Task: estimate the r2SCAN+rVV10 shifted to the HSE06 gap result for Cs2NbBrCl6 in P-1.
Answer: computed offset of the absorption onset above the band gap 0.05 eV, direct-transition absorption onset at α = 10 × 10⁴ cm⁻¹ 1.69 eV, direct contribution to the absorption coefficient at 589 nm 14 per μm and ideal solar cell efficiency η (thickness L = 0.5 μm, direct absorption) 21.7 %

Task: estimate the r2SCAN+rVV10 result for Rb3CaNp2S6 in C2/m.
Answer: average volume per atom 28.0 Å³/atom

Q: What does r2SCAN+rVV10 give for orthorhombic As1 Ba2 Sb2 in Immm?
A: The ρλ product along the least favorable axis is 745 ×10⁻¹⁶ Ω m².

Q: What does r²SCAN give for triclinic Nb2 Ta2 Ti5 in P-1?
A: The unsigned quadrupole coupling constant (QCC) of Nb is 23.6 MHz and the highest Nb NQR frequency is 3.77 MHz.

Task: estimate the r2SCAN+rVV10 result for monoclinic C3H15Cl3MnNO3P in P21.
Answer: mean atoms-in-molecules (AIM) basin volume for Cl 31.9 Å3

Q: What does HSE06 give for Ba3ZrRu2O9 in P63/mmc?
A: The electron effective mass along the lightest direction is 0.99 m_0, the me* (heaviest direction) is 1.6 m_0, the electron DOS effective mass is 0.81 m_0, the 300 K effective density of conduction-band states NC is 1.8e+19 per cm³, the effective mass of holes is 2.4 m_0 and the effective mass of holes mh along the lowest-mass direction is 2.2 m_0.

Task: estimate the r²SCAN result for trigonal Ag1 Nb1 O6 W1 in P-31c.
Answer: Vzz(W) 0.78 ×10²¹ V/m², EFG asymmetry parameter η at the W site 0.00, Vzz(O) 2.15 ×10²¹ V/m², EFG asymmetry parameter η at the O site 0.27, unsigned quadrupole coupling constant (QCC) of O 1.33 MHz and highest O NQR frequency 0.394 MHz

Task: estimate the r²SCAN result for cubic Rh3 Th1 in Pm-3m.
Answer: computed band-gap energy (incl. SOC) 0.00 eV
Measurements on Rh3 Th1 (Pm-3m) find a band gap of 0 eV (AuCu3 type, metallic, no gap).

Q: What does r²SCAN give for monoclinic Ca1 F8 Pd2 in C2/m?
A: The formation energy is -2.17 eV atom⁻¹.

Task: estimate the r²SCAN result for tetragonal Bi1 Ga2 Zn2 in I4/mmm.
Answer: unsigned quadrupole coupling constant (QCC) of Ga 4.58 MHz, highest Ga NQR frequency 2.29 MHz, Vzz(Bi) -12.4 ×10²¹ V/m², EFG asymmetry parameter η at the Bi site 0.00, unsigned quadrupole coupling constant (QCC) of Bi 126 MHz and highest Bi NQR frequency 21.0 MHz

Q: What does r2SCAN + spin-orbit coupling give for triclinic C12H12Cl2N2O4S in P-1?
A: The spin splitting ΔEVB is 0.00 meV, the spin-splitting coefficient αVB is 0.00 eV Å, the spin splitting of the conduction band is 0.00 meV and the coefficient α of the linear-in-k spin splitting in the conduction band is 0.00 eV Å.

Q: What does r²SCAN give for tetragonal Au2 V1 Zn1 in P4/mmm?
A: The average volume per atom is 15.9 Å³/atom.